bare Cu(111) versus AlN(0001), with NH2 on three in four of the top Al atoms and NH3 on the rest, initial uptake of HfCl4 after the inhibitor butylphosphonic acid (100 Pa; a layer with a one-molecule gap in each cell wherever it stays), P_prec = 10 Pa / transition-state theory on rev-vdW-DF2//r2SCAN+rVV10 (no better than guessing on published processes) (remark: this method missed its lab check on sticking probabilities; first steps on ideal surfaces, not a film's selectivity; this approach missed its lab check on selectivity; uptake on Cu(111) is rough) / orders of magnitude by which uptake on Cu(111) is faster than on AlN at 150 °C -13.2 / orders of magnitude by which uptake on Cu(111) is faster than on AlN at 250 °C -10.5 / orders of magnitude by which uptake on Cu(111) is faster than on AlN at 350 °C -8.7